Be dissolved interstitially in low-k organosilicate glass (SiCOH) with two CH3 groups for every three Si (charge +1, Fermi level at mid-gap, mean over cells' lowest sites) was studied in HSE06 on r2SCAN geometries (remark: not checked against measurements; the glass is a bond-switching model), where its solution energy relative to a free Be atom equals -1.85 eV.
The Ni_Ti defect in rutile titania (P4₂/mnm) (charge -2, spin 1, about D2h symmetry, nucleus: Ti with 6 O at 1.87 to 2.00 Å, 3.54 Å from the atom with the most spin, mean of 4 alike) was studied in r2SCAN on HSE06 geometries (remark: hardly checked against measurements for such a metal; in a test radical the isotropic part was over 25% off the all-electron value), where its isotropic hyperfine parameter a for ⁴⁷Ti equals 0.23 MHz and its axial component of the ⁴⁷Ti hyperfine tensor, (A∥ − a_iso)/2 equals 0.19 MHz.
Within LAK on r2SCAN geometries, SiGe (F-43m) with Cd on 3.12% of the Ge sites (7.3×10²⁰ cm⁻³) (ordered alloy, periodic array of neutral dopants, at the undoped r2SCAN lattice, no spin-orbit coupling) (remark: not checked against measurements; its carriers are neither clearly free nor bound) is found to have a ΔE_CBM (doped minus undoped, host cores aligned) of 0.080 eV, a remaining spectral weight at the bottom of the conduction band of 97 %, a proportion of the CBM wavefunction residing on Cd of 1.0 % and a CBM exchange splitting ΔEex (minority − majority) of 0.012 eV.
Rh diffusion by exchange with a vacancy in titanium silicocarbide (P6₃/mmc) (on Si's site, paired with a vacancy of Si) was studied in RPBE on r2SCAN geometries (remark: not checked against measurements), where its Eb(solute–vacancy), with Eb > 0 for attraction equals -0.01 eV.
Within PBEsol (partly with r2SCAN force constants) + T-matrix, the Li_Mg defect in B1 magnesia (charge -1) (remark: not checked against measurements; the defect's scattering is probably a little low; a charged defect's resonance can depend on the cell's size) is found to have a lowest resonance frequency in phonon scattering from the phase shifts, including broad resonances of 13 THz.
An O atom (bonded to 2 In and 2 Zn; 2.77 Å from the defect) at an O vacancy with two H 4.3 Å away (charge 0; as two H on metals; the missing O was bonded to 4 In; the metals nearest to the vacant site are In at 2.2 Å, In at 2.7 Å, In at 2.7 Å, In at 2.9 Å and Zn at 3.0 Å) in amorphous oxide of In and Zn in the atomic ratio 1:2 was studied in DFT-r2SCAN (remark: not checked against measurements; a learned potential made the glass; includes a lasting rearrangement of the glass; with the core hole its sign may differ), where its ΔEB(O 1s, initial state) with respect to the pristine-film O average equals 0.16 eV and its initial-state chemical shift of the O 1s XPS binding energy from the same atom's defect-free value equals 0.05 eV.
Within DFT-r2SCAN, GaN (P63mc) with Sn on 2.78% of the N sites (1.2×10²¹ cm⁻³) (periodic array of neutral dopants, at the undoped r2SCAN lattice, no spin-orbit coupling) (remark: not checked against measurements) is found to have a calculated first moment of the majority-spin Sn p-derived in-gap band, measured from the VBM of 1.31 eV, a calculated bottom of the majority-spin Sn p level in the gap above the valence band edge of 0.88 eV, a calculated top of the majority-spin-channel Sn p defect band in the gap, referenced to the VBM of 1.73 eV, an electron filling of the majority-spin tin p level in the bandgap of 100 % and a Sn site projection of the spin-majority Sn p-derived gap state of 34 %.
the reaction Ni(tmeda)Cl* → NiCl* + tmeda* on Al-terminated NiAl(100) (tmeda: tetramethylethylenediamine) was studied in RPBE//rev-vdW-DF2 (remark: no saddle was found on the path), where its ΔE_max of the proposed path vs. adsorbed reactant equals 0.46 eV.